DFT results

Within r2SCAN+rVV10, the reaction La-O + NH3 → La-NH2 + H-O of one molecule with one La-O bond in glassy La2Si2O7 (at one 2.16 Å bond selected for low transition-state and product energies, attacked La coordinated by 6 O, leaving O by 3 La, La–O–La angles of 127° and 138° to the breaking bond) (remark: a learned potential made the glass) is found to have a zero-point vibrational energy correction for the pre-reactive complex with respect to the separated molecule and glass of 0.11 eV.
The reaction Ge-Se + H2O → Ge-OH + H-Se of one molecule with one Ge-Se bond in amorphous GeSe2 (at one 2.4 Å bond picked for a low product, with the attacked Ge bonded to 4 Se, and the leaving Se to 1 Se and 1 Ge at an angle of 108° to the bond) was studied in r2SCAN+rVV10 (remark: a learned potential made the glass), where its zero-point vibrational energy correction for the pre-reactive complex with respect to the separated molecule and glass equals 0.06 eV and its ZPVE contribution to the reaction energy ΔE_r (w.r.t. the gas-phase reactant and guest-free glass) equals -0.01 eV.